DFT results

formula & space group & method & result \\
\hline
CuAuClI & No. 25 & PBE+D3(BJ) & a 3.940 Å; cell length b 3.957 Å; crystal density 7.418 g/cm3; average nearest-neighbor distance ⟨d$_{NN}$⟩ 2.660 Å \\
Eu$_3$Mo$_2$O$_9$ & No. 167 & PBE+U & a 9.820 Å; length of lattice vector c 13.72 Å \\
Be3ZnSe4 & P-43m & DFT (PBE) & incompressibility 70 GPa \\
LiPb & No. 38 & DFT (PBE) & N(E) within ~0.4 eV of E$_F$ 0.376 states/eV per atom \\